InSiTe3 (P-31m) | r2SCAN+rVV10 | E_exf 16.9 meV/Å^2
platinum ditelluride (PtTe2) (P-3m1) | r2SCAN+rVV10 | E_exf 26.5 meV/Å^2 | exfoliation energy E_exf (dispersion term omitted) 5.8 meV/Å^2
ScTe5 (Cmcm) | r2SCAN+rVV10 | E_exf 17.4 meV/Å^2 | exfoliation energy E_exf (dispersion term omitted) 4.22 meV/Å^2
MnGe2Se4 (R-3m) | r2SCAN+rVV10 | E_exf 21.16 meV/Å^2
ordered Zr0.5Ti0.5Te2 (P2/m) | r2SCAN+D4 | E_exf 17.1 meV/Å^2 | exfoliation energy E_exf (dispersion term omitted) 6.21 meV/Å^2
CdI2-type hafnium diselenide | r2SCAN+D4 | E_exf 13.8 meV/Å^2 | exfoliation energy E_exf (dispersion term omitted) 4.39 meV/Å^2
TaHfSe4 (C2/m) | r2SCAN+D4 | E_exf 16.2 meV/Å^2 | exfoliation energy E_exf (dispersion term omitted) 5.06 meV/Å^2
V2FeSe5 (Cmcm) | r2SCAN+rVV10 | E_exf 19.6 meV/Å^2 | exfoliation energy E_exf (dispersion term omitted) 2.93 meV/Å^2
CrP2Se6 (R3) | r2SCAN+rVV10 | E_exf 17.0 meV/Å^2 | exfoliation energy E_exf (dispersion term omitted) 3.33 meV/Å^2
Bi2OTe2 (P4/nmm) | r2SCAN+rVV10 | E_exf 27.4 meV/Å^2 | isolated-layer ionization energy IE (work function if metallic) 5.126 eV | net magnetic moment per unit area of a freestanding monolayer 0 μB per nm² | calculated ΔE (lowest direct gap − fundamental gap, free-standing 1L) 0.47 eV | calculated band gap increase from bulk to freestanding monolayer 0.02 eV
Sr2SBr2 (P-3m1) | r2SCAN+rVV10 | E_exf 10.8 meV/Å^2
orthorhombic silicon diarsenide | r2SCAN+D4 | E_exf 17.3 meV/Å^2 | isolated-layer ionization energy IE (work function if metallic) 5.529 eV | net magnetic moment per unit area of a freestanding monolayer 0 μB per nm² | calculated ΔE (lowest direct gap − fundamental gap, free-standing 1L) 0.00 eV | calculated band gap increase from bulk to freestanding monolayer 0.50 eV
Ta7S12 (P-31m) | r2SCAN+rVV10 | E_exf 27.07 meV/Å^2
Ni(NO3)2·2H2O (P21/c) | r2SCAN+U+rVV10 | E_exf 31.8 meV/Å^2
Sb2Si3O9 (P6_3/m) | r2SCAN+D4 | E_exf 43.09 meV/Å^2
PrIrI (P-3m1) | r2SCAN+rVV10 | E_exf 14.13 meV/Å^2
Sn2MnTe4 (R-3m) | r2SCAN+rVV10 | E_exf 20.91 meV/Å^2
Ta3Te2 (I4/mmm) | r2SCAN+D4 | E_exf 23.2 meV/Å^2 | exfoliation energy E_exf (dispersion term omitted) 8.62 meV/Å^2
silicon monotelluride (SiTe) (Cmc2_1) | r2SCAN+rVV10 | E_exf 19.3 meV/Å^2 | exfoliation energy E_exf (dispersion term omitted) 5.36 meV/Å^2
Al2Fe2Se5 (P-3m1) | r2SCAN+rVV10 | E_exf 15.7 meV/Å^2 | exfoliation energy E_exf (dispersion term omitted) 2.59 meV/Å^2
vanadium(III) bromide (VBr3) (R-3) | r2SCAN+rVV10 | E_exf 13.3 meV/Å^2
NbSeS (Pnnm) | r2SCAN+rVV10 | E_exf 22.9 meV/Å^2 | exfoliation energy E_exf (dispersion term omitted) 4.9 meV/Å^2
NiPTe3 (C2/m) | r2SCAN+rVV10 | E_exf 18.7 meV/Å^2 | exfoliation energy E_exf (dispersion term omitted) 3.91 meV/Å^2
HoB (R-3m) | r2SCAN+D4 | E_exf 123.15 meV/Å^2